- Au1 Co1 (P4/nmm): LDA magnetization M 0.80 Bohr magnetons per atom
- Br1 Cl1 H1 Na1 (Cm), (100)-plane biaxial strain: +0.75%: HISS+SOC calculated minimum direct energy gap 6.267 eV